DFT results

| compound | space group | method | Pd 4d orbital occupancy per atom | occupied Pd 4d band center relative to the Fermi level [eV] | In 5s orbital occupancy per atom | occupied In 5s band center relative to the Fermi level [eV] | In 5p orbital occupancy per atom | occupied In 5p band center relative to the Fermi level [eV] |
|---|---|---|---|---|---|---|---|---|
| Na₃Pd₃In₂ | P6̄2m | DFT (r2SCAN) | 9.5 | -2.74 | 1.2 | -5.98 | 2.3 | -2.91 |